Calculated properties

* hexagonal La₂O₃ (P-3m1), pair made of N replacing O and F replacing O, charge 0, on the O site with 6 La at 2.73 Å and the O site with 4 La at 2.37 to 2.45 Å, atom: N with 4 La at 2.33 to 2.41 Å and 3 O at 2.97 to 2.99 Å, part of the defect: HSE06 ΔSCF on r²SCAN geometries (remark: such values missed their lab check) N 1s core-level binding energy shift relative to substitutional N on the O site in charge state -1 0.15 eV
* zinc blende GaP (F-43m), Cu replacing Ga, charge 0, spin 1, about C3v symmetry, nucleus: P with 1 Cu at 2.31 Å and 3 Ga at 2.34 to 2.37 Å, 2.31 Å from the atom with the most spin, mean of 3 alike: hybrid DFT (HSE06) (remark: sensitive to the k-mesh; the isotropic part lacks core polarization) isotropic ³¹P hyperfine coupling constant 95.3 MHz, ³¹P dipolar HFC A_dip (A∥ = A_iso + 2A_dip) 43.8 MHz
* Al(CH₃)₂ClI* on Al-terminated D0₂₃ (tI16) ZrAl₃(110): rev-vdW-DF2 net QTAIM charge on the adsorbate -0.86 e, adsorbate-induced work function change, one adsorbate per 1.47 nm² 0.12 eV, upper end of the adsorbate's harmonic vibrational spectrum 3017 1/cm
* amorphous In-Ga-Zn oxide (In:Ga:Zn = 2:1:3), O atom (neighbours Ga at 1.79 Å (which has 4 O), In at 2.15 Å (6 O), In at 2.16 Å (6 O); 3.67 Å from the defect) at an O vacancy (charge 0; the missing O was bonded to 1 In and 2 Zn; nearest metals In at 1.2 Å, Zn at 2.3 Å, Zn at 2.4 Å, In at 3.0 Å and Zn at 3.1 Å), 1 eV broadening, energy scale calibrated to ZnO's measured peak: r²SCAN with half a core hole (remark: such values missed their lab check; a learned potential made the glass; includes a lasting rearrangement of the glass) rising-edge energy at 0.25 Mb in the O K-edge absorption spectrum 531.86 eV, center of gravity of the O K-edge absorption from 528 to 548 eV 538.47 eV, E_peak (O K-edge XAS, peak 1 of 2) 534.8 eV, position of the 2nd of 2 oxygen K-edge absorption peaks 539.0 eV
* elementary step H₂O* → OH* + H* on C₂H₅-covered Ru(10-15) with 5.9 preadsorbed C₂H₅ per nm², lateral cell area: 1.35 nm²: optB88-vdW//rev-vdW-DF2 (remark: the same calculation in rev-vdW-DF2 missed its lab check on clean surfaces' barriers; the layer rearranges into a lower form than its reference; the layer has a lower arrangement that the search missed; the search may have missed a lower arrangement of the layer) E_a of the reverse step, with the products adsorbed apart as the reference 1.38 eV
* a-InZnO (In:Zn = 1:1), O atom (bonded to 4 In; 2.73 Å from the defect) at an O vacancy holding two H (charge 0; as two H on metals; the missing O was bonded to 2 In and 2 Zn; nearest metals Zn at 2.0 Å, In at 2.1 Å, Zn at 2.5 Å, In at 2.7 Å and In at 3.4 Å): DFT (r2SCAN) (remark: not checked against measurements; a learned potential made the glass; the structure isn't a minimum in HSE06; with the core hole its sign may differ) O 1s binding energy shift without final-state effects, relative to the O average in the defect-free film -0.04 eV, initial-state O 1s core-level binding energy shift relative to the same atom in the defect-free structure -0.13 eV
* amorphous In-Ga-Zn-O (In:Ga:Zn = 1:2:1), O atom (neighbours Ga at 1.85 Å (which has 4 O), Ga at 2.03 Å (5 O), In at 2.21 Å (4 O); 3.55 Å from the defect) at an O vacancy with one H 3.4 Å away (charge 0; as H on metal; the missing O was bonded to 1 In, 2 Ga and 1 Zn; the metals nearest to the vacant site are In at 1.8 Å, Zn at 2.0 Å, Ga at 2.5 Å, Ga at 3.2 Å and Ga at 3.3 Å): HSE06 on r²SCAN geometries (remark: not checked against measurements; a learned potential made the glass; this form is never the stable one in HSE06) ¹⁷O isotropic hyperfine coupling constant -31.4 MHz, smallest-magnitude principal value of the ¹⁷O hyperfine tensor -20.5 MHz, ¹⁷O hyperfine principal value (intermediate in magnitude) -20.7 MHz, principal ¹⁷O HFCC (largest in magnitude) -53.1 MHz
* B- and P-doped silica glass with B:P:Si = 3:2:14 (simulated as Si₂₈B₆P₄O₇₅), reaction Si-O + H2S → Si-SH + H-O of one molecule with one Si-O bond, pre-reaction complex at a representative 1.61 Å Si–O bond, attacked Si coordinated by 4 O, leaving O by 2 Si at 150° to that bond: r²SCAN+rVV10 (remark: the glass is a bond-switching model) Bader effective charge of the Si being attacked 3.27 e, q_Bader(leaving O) -1.63 e, AIM charge on the sulfur atom from the reactant molecule 0.09 e, Bader effective charge of the H atom that undergoes transfer -0.04 e
* monoclinic O₂Zr (P2₁/c), Mn replacing Zr, charge +2, spin 1/2, about C1 symmetry, nucleus: O with 1 Mn at 2.00 Å and 3 Zr at 2.21 to 2.64 Å, 2.0 Å from the atom with the most spin: PBEsol on HSE06 geometries (remark: the ground state is unsure; may be spin-contaminated) ¹⁷O Fermi contact term 9.24 MHz, ¹⁷O anisotropic HFCC A_aniso (A∥ = A_iso + 2A_aniso) -12.1 MHz, oxygen-17 quadrupole coupling constant (QCC) -2.56 MHz, local spin population from Voronoi analysis -0.064 electrons
* a-GaZnO (Ga:Zn = 1:2), Zn atom (bonded to 4 O; 3.24 Å from the defect) at an O vacancy holding two H (charge 0; as two H on metals; the missing O was bonded to 1 Ga and 3 Zn; nearest metals Ga at 1.8 Å, Zn at 2.1 Å, Zn at 2.2 Å, Zn at 3.1 Å and Zn at 3.2 Å): DFT (r2SCAN) (remark: not checked against measurements; a learned potential made the glass; includes a lasting rearrangement of the glass; with the core hole its sign may differ) Zn 1s binding energy shift without final-state effects, relative to the Zn average in the defect-free film 0.04 eV, initial-state Zn 1s core-level binding energy shift relative to the same atom in the defect-free structure 0.02 eV
* amorphous In2O3, O atom (neighbours In at 2.15 Å (which has 5 O), In at 2.16 Å (5 O), In at 2.27 Å (4 O), In at 2.33 Å (6 O); 2.94 Å from the defect) at an O vacancy (charge 0; the missing O was bonded to 3 In; nearest metals In at 1.9 Å, In at 2.0 Å, In at 2.3 Å, In at 2.5 Å and In at 3.4 Å), 1 eV broadening, energy scale calibrated to ZnO's measured peak: r²SCAN with a full core hole (remark: such values missed their lab check; a learned potential made the glass; it may ionize in a larger cell; includes a lasting rearrangement of the glass) rising-edge energy at 0.25 Mb in the O K-edge absorption spectrum 531.35 eV, center of gravity of the O K-edge absorption from 528 to 548 eV 537.96 eV, E_peak (O K-edge XAS, peak 1 of 3) 533.2 eV, position of the 2nd of 3 oxygen K-edge absorption peaks 535.9 eV, E_peak (O K-edge absorption, peak 3 of 3) 538.5 eV
* the gas-phase ligand exchange Rh(acac)(cod) + AlCl3 → Rh(cod)Cl + Al(acac)Cl2, acac: acetylacetonate, cod: 1,5-cyclooctadiene: transition-state theory with Eckart tunneling on r²SCAN-D4//ωB97X-D3(BJ) (remark: not checked against measurements; a lower saddle may exist; a far lower saddle may exist; overstated, as the saddle lies below the reactants) log10(k_∞/cm³ molecule⁻¹ s⁻¹) at 100 °C -11.3, log10(k_∞/cm³ molecule⁻¹ s⁻¹) at 200 °C -12.2, log10(k_∞/cm³ molecule⁻¹ s⁻¹) at 300 °C -12.8, log10(k_∞/cm³ molecule⁻¹ s⁻¹) at 400 °C -13.2